amorphous In-Ga-Zn oxide (In:Ga:Zn = 5:1:6), O atom (bonded to 2 In, 1 Ga and 1 Zn at 1.87 to 2.26 Å), defect-free, quenched sample 2
functional: r²SCAN
remark: such values missed their lab check; a learned potential made the glass
¹⁷O quadrupolar coupling constant C_Q: -2.07 MHz
EFG asymmetry parameter η: 0.85

unsupported 8-cation-layer (011) slab cleaved from ferroelectric o-Hf0.5Zr0.5O2 (Pca21), polar axis c, Hf and Zr in alternate planes, with 2 H2O taken up on each face per 37 Å² cell
functional: r²SCAN+rVV10
remark: not checked against measurements; includes the effect of the field from its faces' net charge; it may have no barrier to the lower form; only metastable
surface excess energy per unit area relative to the parent crystal and gaseous H2O at 0 K, averaged over both sides: 0.517 J m⁻²
total energy referenced to the bulk monoclinic (P21/c) crystal and isolated H2O molecules at T = 0 K: 190.0 meV per cation
energy relative to the most stable structure found for this film: 12 meV per cation

the gas-phase dissociation NbO(NH2)2 → NbO(NH2) + NH2
functional: B2GP-PLYP-D3(BJ)//ωB97X-D3(BJ)
remark: not checked against measurements
D_0: 4.56 eV

gas-phase reaction Mo(CO)5 + Si(NH2)(OSiH3)3 → MoH(NHSi(OSiH3)3)(CO)5, second reactant: a molecular model of an amino group on oxide; surface modeled: silicon oxynitride
functional: ωB97M-V//ωB97X-D3(BJ)
remark: not checked against measurements
298 K activation enthalpy for the singlet channel measured from the separated-reactant asymptote: 73.5 kJ/mol

surface reaction AlH3Cl* + TaCl4* ⟶ TaHCl4* + AlH2Cl* on the Al-terminated Al3Ta(110) slab
functional: harmonic transition-state theory on RPBE//rev-vdW-DF2
remark: a lower path, on which other bonds change too, may exist
lg(k_rev/s⁻¹) at 300 °C, site-normalised, unit coverages: 4.4

amorphous In-Ga-Zn oxide (In:Ga:Zn = 3:2:1), O atom (bonded to 4 In; 3.26 Å from the defect) at an O vacancy (charge 0; the missing O was bonded to 2 In, 1 Ga and 1 Zn; nearest metals Zn at 1.7 Å, Ga at 1.7 Å, In at 2.6 Å, In at 3.0 Å and In at 3.7 Å)
functional: HSE06 on r²SCAN geometries
remark: such values missed their lab check; a learned potential made the glass
¹⁷O quadrupolar coupling constant C_Q: 2.36 MHz

interstitial H near the interface of SiO2 on the polar faces of 4H-SiC, 1.0 Å into the 4H-SiC from interface 1, the Si face, (0001), of 4H-SiC against SiO2, bonded to 1 C + 1 Si at charge +1, bonded to 3 Si at charge -1, Fermi level at the VBM of 4H-SiC, against H2 molecules
functional: HSE
remark: one site in one model; its depth differs with its charge; not checked against measurements
formation energy, charge state -1: 4.10 eV

molybdenum disilicide (MoSi2) (No. 139), C11b structure, in uniaxial strain normal to (100), lateral lattice held
functional: r²SCAN
minimum acoustic wave modulus ρv_min² (12% strain in tension): 102.8 GPa
minimum acoustic wave modulus ρv_min² (15% strain in tension): 81.7 GPa

β-silicon nitride, As_Si center, net spin 1 μB at charge -2 and 0 μB at charge -3
functional: HISS
remark: it has rearranged away from the named sites; one charge is never the lowest (negative U); such values missed their lab check
spectral width of the emission at T = 0 K (h⁺ capture, initial q = -3): 0.59 eV

W_Ga + H near the interface of amorphous HfO2 on amorphous InGa3Zn2O8, 1.5 Å into the amorphous InGa3Zn2O8 from interface 1
functional: r²SCAN
remark: one site in one model; a metastable level in HSE06; the glass itself may hold the carrier; includes a wider rearrangement of the stack; the same calculation in HSE06 missed its lab check
(+3/+2) charge transition level above the a-InGa3Zn2O8 VBM: 1.65 eV

Ag self-diffusion along the Σ17 (410)[001] symmetric tilt grain boundary in fcc Ag
functional: RPBE
remark: the same calculation in r2SCAN missed its lab check; may depend on the cell's width
minimum activation energy over directions, referenced to bulk diffusion: -0.96 eV

monoclinic β polymorph of Ga2O3 (C2/m) with Ga-site Ta doping (site fraction 8.33%, dopant density 3.2×10²¹/cm³), periodic array of neutral dopants, site beside 6 O, at the undoped r2SCAN lattice, no spin-orbit coupling
functional: TASK on r²SCAN geometries
remark: not checked against measurements; dopant states pin the Fermi level, so the carrier count is an estimate
shift ΔE of the lowest CBM-derived majority-spin level upon doping: -0.127 eV
spectral weight of the lowest sublevel of the split conduction band edge (majority spin): 60 %
energy shift upon doping of the second-lowest majority-spin level of the split conduction band minimum: 0.292 eV
spectral weight of the second-lowest level into which the conduction band edge splits (majority spin): 36 %

Cu in place of one Mo atom 2.4 Å below the Si-terminated Mo3Si(110) surface
functional: rev-vdW-DF2
signed vertical distance of Cu above the clean slab's top atoms: -2.46 Å
off-center displacement of Cu: 0.13 Å
minimum Cu–Si interatomic distance: 2.39 Å
minimum Cu–Mo interatomic distance: 2.53 Å
q_Bader(Cu): -0.19 e
maximum atomic displacement d_max in the host: 0.26 Å

MoOCl4 on non-crystalline SiO2 with 2.1 O–SiMe3 and 2.1 OH per nm², coverage 0.69 per nm², intact
functional: r²SCAN+rVV10
remark: one small patch, and a learned potential made the glass; the surface is metastable, as it has a lower form
slab deformation energy: 0.04 eV
adsorbate distortion energy: 0.00 eV
adsorbate-surface interaction energy relative to the deformed fragments: -0.64 eV
adsorption energy contribution from nonlocal vdW correlation: -0.41 eV
change in zero-point vibrational energy on adsorption: 0.01 eV
highest harmonic wavenumber of the adsorbate: 1055 cm⁻¹

Al(CH3)2Cl + N2H4 → Al(NH2NH)(CH3)Cl + CH4 TS (protolysis, gas phase), singlet path
functional: ωB97X-D3(BJ)
imaginary-mode wavenumber (magnitude): 1483 cm⁻¹
r_Al–H (extra reactant–reactant bond): 1.77 Å
Mayer bond index of the additional Al–H bond joining the two reactants: 0.19
Hirshfeld charge of the first reactant fragment: -0.05 e

Si(111), with one H on each top Si atom, etch step (*Si)SiI3 + HCl(g) → *SiH + SiI3Cl(g) (HCl breaking the last Si-Si back bond), 1.15 nm² cell
functional: HSE06-D3(BJ)//r²SCAN+rVV10
remark: r2SCAN+rVV10 missed its lab check on barriers; a lower path may exist
forward barrier from the adsorbed state: 2.50 eV
TS energy relative to isolated reactants: 2.23 eV
ΔE‡_rev (adsorbed products → TS): 2.77 eV
overall Ea (max. rise from any state to a later one, incl. desorption): 2.50 eV